Simulation summary

## CrP2Se6 (R3)
r2SCAN results
mean density of states in a window of roughly ±0.2 eV centred on EF: 0.474 states/eV per atom
max. atomic spin moment ms: 2.945 Bohr magnetons

## Ti2CoAu (P4/mmm)
optB88-vdW results
mean density of states in a window of roughly ±0.2 eV centred on EF: 1.269 states/eV per atom
⟨vF⟩: 2.515 10⁵ m/s
spin polarization ratio near the Fermi energy: 16.59 %
max. atomic spin moment ms: 0.584 Bohr magnetons

## CrCu2Fe5 (I4/mmm)
v2-sregTM results
remark: doubtful
mean density of states in a window of roughly ±0.2 eV centred on EF: 0.770 states/eV per atom
spin polarization ratio near the Fermi energy: -40.10 %
max. atomic spin moment ms: 2.085 Bohr magnetons

## Ge4TaZr5 (P4/m), +2% biaxial (001) strain at constant perpendicular cell length
PBEsol results
remark: doubtful: the k-mesh, or the interpolation on it, may be too coarse
mean density of states in a window of roughly ±0.2 eV centred on EF: 0.669 states/eV per atom